clean (10-10) surface of GaN, reaction WF6 → WF5* + F* (dissociative adsorption), 0.99 nm² cell
functional: RPBE//r²SCAN+rVV10
remark: r2SCAN+rVV10 missed its lab check on barriers; a higher saddle may lie on the way; the saddle covers only a later part of the step
transition-state energy relative to the adsorbed state: -0.02 eV
transition state energy with respect to the isolated reactants: -0.76 eV

the reaction HfCp(NH)Cl2* → HfCp(NH)Cl* + Cl* on Hf/N-terminated HfN(100)
functional: optB88-vdW//rev-vdW-DF2
remark: the same calculation in rev-vdW-DF2 missed its lab check
energy barrier for the surface reaction from the adsorbed initial state: 0.07 eV

silicon dangling bond back-bonded to three nitrogen atoms near the interface of Si₃N₄ with the (1-100) surface of GaN, 5.0 Å into the amorphous Si3N4 from interface 2, total charge 0, reaction: Si• + H2 → Si-H + H
functional: r²SCAN+rVV10
remark: one path at one site in one model; an end point may not be fully relaxed; the bonds that change differ from those named; not checked against measurements
asymptotic reaction energy (separated reactants to separated products): 0.87 eV

Cp adsorbed on Cu(111)
functional: optB88-vdW//rev-vdW-DF2
remark: the same calculation in rev-vdW-DF2 missed its lab check
formation energy referenced to gas-phase CH₄ and H₂: 5.20 eV

amorphous hydrogenated silicon carbide (a-SiC:H) containing 42 at.% hydrogen (Si₄₀C₄₄H₆₀ model), reaction Si-H + H2S → Si-SH + H2 of one molecule with one Si-H bond, mean over 3 typical bonds
functional: PBE0-D3(BJ) on r²SCAN+rVV10 geometries
remark: barely checked against measurements; the glass is a bond-switching model; probably about 0.2 eV too low, to judge by coupled cluster on molecules
ETS (vs. free gas + empty glass): 2.35 eV
activation barrier ΔE‡ referenced to the molecule's most stable precursor state at the bond: 2.34 eV

zinc-blende indium phosphide, substitutional Ta impurity at the In site, net spin 1 μB at charge +1 and 2 μB at charge 0
functional: HISS
remark: this method missed its lab check
charge-state transition level (+/0) referenced to the VBM: 1.03 eV
charge-state transition level (+/0) under the CBM: 0.70 eV

Zn₂SnO₄ (P₄₁₂₂) with H replacing 6.25% of the O atoms, i.e. 3.1×10²¹ H atoms per cm³, periodic array of neutral dopants, site beside 3 Zn and 1 Sn, at the undoped r2SCAN lattice, site symmetry 1, no spin-orbit coupling
functional: HSE06 on r²SCAN geometries
remark: not checked against measurements; its carriers are neither clearly free nor bound
valence band edge shift due to doping (lowest split component): -0.103 eV
spectral weight carried by the lowest component of the split valence band maximum: 24 %
ΔE on doping of the 2nd-lowest split VBM level: 0.029 eV
weight of the second-lowest split VBM level in the spectral function: 49 %

aqueous conversion of [Hg(C3H3O4)(H2O)4]⁺ (distorted trigonal bipyramidal, singlet, ligand bound by 1 carboxyl O, protonated at carboxyl O) to [Hg(C3H3O4)(H2O)5]⁺ (octahedral, singlet, ligand bound by 1 carboxyl O, protonated at carboxyl O), balanced by liquid water; ligand, in any protonation state: malonate
functional: LC-ωPBE-D3(BJ)/SMD//B3LYP-D4 with no outer waters
remark: not checked against measurements
standard Gibbs energy change (ΔG°, 25 °C): 10.1 kJ/mol

wet-etch step in which HCl in water breaks the Hf-O bond of the HfO₂ cluster model HfF₃-OHf(OH)₃, 3 further explicit waters, etchant at 1 mol/L, its parts already together, a path on which the metal first binds the new group
functional: r²SCAN-D4/SMD//B3LYP-D4
remark: this method missed its lab check; includes the metal's uptake of water; the metal may hold too few waters; forms with a further bridge, which can be much lower, were left out
Gibbs free energy of association of the separated reactants into the reactant complex at 25 °C: -121.3 kJ/mol
first transition-state free energy referenced to the reactants at infinite separation (hafnium–chlorine bond formation, 25 °C): -86.3 kJ/mol
free energy at 25 °C of the intermediate with the bond unbroken and a new non-aqua ligand on the metal centre, relative to the isolated reactants: -141.8 kJ/mol
free energy of the second transition state (Hf–O bond breaking) relative to the isolated reactants at 25 °C: -81.6 kJ/mol
ΔGPC relative to isolated reactants (T = 25 °C): -103.5 kJ/mol

m-hafnium oxide, substitutional Os impurity at the Hf site, charge 0, spin 1, about C1 symmetry, nucleus: O with 1 Os at 1.98 Å and 2 Hf at 2.07 to 2.09 Å, 1.98 Å from the atom with the most spin
functional: hybrid DFT (HSE06)
site-projected net spin of p character (PAW sphere): 0.022 electrons

the aqueous equilibrium [ReO3(OH)(H2O)] + C2H2O4 ⇌ [ReO3(C2HO4)(H2O)2], ligand, in any protonation state: oxalate
functional: r²SCAN-D4/SMD//B3LYP-D4 with no outer waters
remark: not checked against measurements, and ωB97M-V/SMD's mean absolute error on binding constants is 9.3 log units
logarithmic equilibrium constant log K at 25 °C: -2.3

single Co adatom at a close-packed step of fcc Co(100)
functional: transition-state theory on r²SCAN+rVV10 with RPBE's prefactor
remark: this method missed its lab check on barriers
step-edge diffusion hop rate per path along the lower side of the step at 25 °C: 5.7e+06 s⁻¹
step-edge diffusion hop rate per path along the lower side of the step at 100 °C: 8.5e+07 s⁻¹
step-edge diffusion hop rate per path along the lower side of the step at 250 °C: 1.9e+09 s⁻¹
step-edge diffusion hop rate per path along the lower side of the step at 400 °C: 1e+10 s⁻¹

a Si dangling bond (backed by two Si and one O) near the interface of La-doped HfO2/SiO2 on Si(001), 0.5 Å into the Si from interface 1, the upper (001) face of Si against SiO2, total charge 0, reaction: Si-H → bare Si + H in a nearby bond
functional: RPBE + transition-state theory with a kT/h prefactor
remark: one path at one site in one model; the same calculation in HSE06 missed its lab check
log10(kf/s⁻¹) with zero-point energy correction at 125 °C: -20.7
log10(kf/s⁻¹) with zero-point energy correction at 400 °C: -6.7
log10 of the ZPE-corrected reverse rate constant in s⁻¹ at 125 °C: 6.4
log10 of the ZPE-corrected reverse rate constant in s⁻¹ at 400 °C: 9.3

(111) face of bare aluminum, ordered monolayer of the sulfonic acid C8H18O3S (R-SO3H → RSO3* + ½ H2, R = octyl)
functional: BEEF-vdW on rev-vdW-DF2 geometries
remark: not checked against measurements; a thicker slab binds a little more weakly; a small difference, which magnifies errors
ΔE_rxn per additional molecule for a coverage change from 3.63 to 4.15 nm⁻² (exothermic if negative): -2.0 eV
ΔE_rxn per additional molecule for a coverage change from 4.15 to 4.84 nm⁻² (exothermic if negative): -0.4 eV

free-standing TiO₂(001) thin film (rutile, P42/mnm, 10 cation layers), 2×2 cell, with 3 × (O added as a peroxide) on each face per 84 Å² cell
functional: r²SCAN+rVV10
remark: not checked against measurements
mean Bader charge of the cations in cation layer 1, counted inward from the surface and averaged over the two faces: 2.23 e
mean Bader charge of the cations in cation layer 2, counted inward from the surface and averaged over the two faces: 2.32 e
mean Bader charge of the cations in cation layer 3, counted inward from the surface and averaged over the two faces: 2.34 e
mean Bader charge of the cations in cation layer 4, counted inward from the surface and averaged over the two faces: 2.35 e
mean Bader charge of the cations in cation layer 5, counted inward from the surface and averaged over the two faces: 2.35 e

ReCl₅ + (CH₃)₃CNH₂ → Re((CH₃)₃CNH)Cl₄ + HCl (protonolysis, gas phase)
functional: ωB97X-D3(BJ)
S(products) − S(reactants) at 298 K and 1 bar: -26.6 J/(mol K)
zero-point energy correction to the reaction enthalpy: -10.6 kJ/mol

bond-breaking step CH₃CH₂OH* → CH₃CH₂O* + hydrogen adatom on ruthenium (0001) with a preadsorbed PF₃ density of 2.9 nm⁻², 1.02 nm² cell
functional: optB88-vdW//rev-vdW-DF2
remark: the same calculation in rev-vdW-DF2 missed its lab check on clean surfaces' barriers; any barrier to entering the layer is left out
ETS relative to the gas-phase reactant: -0.25 eV

clean 4H-SiC(11-20), etch step CH2F2(g) → CH2 (on 1 Si) + 2 F (each on 1 Si) (CH2F2 breaking its C-F bond), 1.07 nm² cell
functional: HSE06-D3(BJ)//r²SCAN+rVV10
remark: not checked against measurements; a lower path may exist; a spin crossing wasn't calculated; its electronic state is in doubt
ΔE‡ relative to the adsorbed state: 0.67 eV
TS energy relative to separated reactants: 0.10 eV
reverse barrier: 3.30 eV
maximum energy climb along the reaction path, from any state to a later one: 0.67 eV

cubic yttrium oxide in No. 206, interstitial P atom, in the lowest form on its migration path
functional: DFT-PBEsol
remark: a rival form or path lies close; not checked against measurements
lowest principal value of the defect elastic dipole, q = -1, Fermi energy at the valence-band maximum (expansion positive): 3.2 eV
middle eigenvalue of the elastic dipole tensor, charge state -1, EF at the valence band maximum (positive for lattice expansion): 12.8 eV
maximum principal elastic dipole, charge -1, EF − E_VBM = 0 (positive for expansion): 28.0 eV

amorphous InGaZnO_x (In/Ga/Zn molar ratio 1/4/1), O atom (neighbours Ga at 1.83 Å (which has 4 O), Ga at 1.99 Å (5 O), Zn at 2.09 Å (4 O); 3.23 Å from the defect) at an O vacancy (charge 0; the missing O was bonded to 2 Ga and 1 Zn; nearest metals Zn at 1.3 Å, Ga at 1.5 Å, Ga at 2.9 Å, Ga at 3.2 Å and Ga at 3.3 Å)
functional: DFT (r2SCAN)
remark: such values missed their lab check; a learned potential made the glass
nuclear quadrupole coupling constant C_Q of ¹⁷O: 3.70 MHz
asymmetry parameter η of the electric field gradient tensor: 0.82

ring-opening step cyclo[C(CC)CCHCHCH]* → CCHCHCHCCC* on Al/Ru-terminated RuAl(110)
functional: r²SCAN+rVV10//rev-vdW-DF2
remark: the same calculation in rev-vdW-DF2 missed its lab check; the slab's lower magnetic state isn't used
energy barrier for the surface reaction from the adsorbed initial state: 1.14 eV

edge-site Si(OH)F-Si bond of a Si10 cluster model of H-terminated Si(100), oxidized in water by a CH3CO3H + HF mixture, 3 further explicit waters, etchant at 1 mol/L, its parts already together, multistep oxidation
functional: ωB97M-V/SMD//B3LYP-D4
remark: this method missed its lab check
Gibbs free energy of association of the separated reactants into the reactant complex at 25 °C: 17.4 kJ/mol
G_rel of the 1st intermediate (adduct, T = 25 °C, referenced to separated reactants): 42.2 kJ/mol
ΔG(IM2) relative to isolated reactants (adduct, T = 25 °C): 30.5 kJ/mol
Gibbs energy of the third transition state relative to the separated reactants (Si-O forms, Si-Si breaks, O-O breaks and 4 H transfers, 25 °C): 61.1 kJ/mol
ΔGPC relative to isolated reactants (T = 25 °C): -515.7 kJ/mol

decomposition of SiF₂* into SiF* and F* over the Mo/Si-terminated (110) facet of MoSi₂ in its tetragonal phase
functional: harmonic transition-state theory on rev-vdW-DF2
remark: this method missed its lab check on barriers
log10(k1/s⁻¹), forward step, T = 200 °C: 2.6
log10(k1/s⁻¹), forward step, T = 300 °C: 4.3
log10(k1/s⁻¹), forward step, T = 400 °C: 5.5
common logarithm of the rate constant of the back reaction in s⁻¹ per site, at 300 °C and unit coverages: 8.3
log10 of the reactive sticking coefficient at 300 °C: 0.0

c-silicon, S substitutional adjacent to an interstitial F atom, charge 0, spin 1/2, about Cs symmetry, nucleus: Si with 1 S at 2.31 Å and 3 Si at 2.33 to 2.36 Å, 3.96 Å from the atom with the most spin
functional: DD-PBE0 on HSE06 geometries
remark: probably depends on the cell's size; sensitive to the k-mesh
∫(ρ↑ − ρ↓) dV over the atom's Voronoi cell: 0.056 electrons